Compound; Symmetry; Case; Method; Remark; Result
anatase TiO2; -; antimony-on-titanium substitution (SbTi), lowest-energy configuration for each charge state; DD-r2SCAN; not checked against measurements; "relaxation volume (charge state +1, electron reservoir at the VBM) 5.3 Å3; relaxation volume of the defect with charge +1, electron chemical potential at the CBM 5.1 Å3; dE_f/dε_∥ ((001) biaxial strain, tension positive, charge state +1, EF = E_VBM) -24 meV/%; dE_f/dε (uniaxial stress ∥ [100], tensile ε > 0, q = +1, EF = E_VBM) -9 meV/%"
NiSi2; #225; off-center H on the Ni site; DFT-r2SCAN; the real crystal may never be dilute in its defects; "defect relaxation volume (192-site supercell) -1.1 Å3; separation between the defect atom and its nearest Si neighbour 1.66 Å; displacement of the H defect atom from its site center 1.04 Å; net atomic charge of the H defect atom from Bader analysis -0.71 e"
HfO2; #29; zirconium-on-hafnium substitution (ZrHf), lowest-energy configuration for each charge state; DFT-r2SCAN; not checked against measurements; "Ω_rel at q = 0 0.8 Å3; slope of the defect formation energy versus biaxial strain in the (001) plane (tensile positive) for charge state 0 -16 meV/%; strain derivative of the defect formation energy under uniaxial tension along [100], charge state 0 -5 meV/%"
beta-Si3N4; -; oxygen-phosphorus pair (ON–PSi), lowest-energy configuration for each charge state; DFT-r2SCAN; not checked against measurements; "relaxation volume (charge state -2, electron reservoir at the VBM) 5.5 Å3; relaxation volume of the defect with charge -2, electron chemical potential at the CBM 0.9 Å3; dE_f/dε_∥ ((001) biaxial strain, tension positive, charge state -2, EF = E_VBM) -93 meV/%; strain sensitivity of the defect formation energy under [100] uniaxial tensile stress, signed minimum over orientations (q = -2, Fermi level at VBM) -49 meV/%; formation energy change per unit tensile strain under [100] uniaxial stress, highest value over orientations, q = -2, EF at the valence band maximum -4 meV/%"
zinc-blende AlAs; F-43m; vacancy of As, in its lowest form at each charge; DD-r2SCAN; not checked against measurements; "relaxation volume (charge state +3, electron reservoir at the VBM) 18.5 Å3; relaxation volume of the defect with charge +3, electron chemical potential at the CBM 9.8 Å3; dE_f/dε_∥ ((001) biaxial strain, tension positive, charge state +3, EF = E_VBM) -95 meV/%; dE_f/dε (uniaxial stress ∥ [110], tensile ε > 0, q = +3, EF = E_VBM) -47 meV/%"
Cu; #225; substitutional bismuth (BiCu); DFT-r2SCAN; -; "defect relaxation volume (216-site supercell) 16.8 Å3; separation between the defect atom and its nearest Cu neighbour 2.67 Å; net atomic charge of the Bi defect atom from Bader analysis 0.13 e"
C; #227; substitutional technetium (TcC), lowest-energy configuration for each charge state; DD-r2SCAN; -; "relaxation volume (charge state -1, electron reservoir at the VBM) 13.3 Å3; relaxation volume of the defect with charge -1, electron chemical potential at the CBM 12.4 Å3; dE_f/dε_∥ ((001) biaxial strain, tension positive, charge state -1, EF = E_VBM) -696 meV/%; dE_f/dε (uniaxial stress ∥ [110], tensile ε > 0, q = -1, EF = E_VBM) -345 meV/%"
α-quartz SiO2; P3221; interstitial Ir, in its lowest form at each charge; DD-r2SCAN; not checked against measurements; "relaxation volume (charge state +2, electron reservoir at the VBM) 11.4 Å3; relaxation volume of the defect with charge +2, electron chemical potential at the CBM 52.7 Å3"